crystal & space group & method & calculated energy band gap [eV] \\
\hline
Pb$_2$OSe & I$\bar{4}$2d & PBE0 & 1.3 \\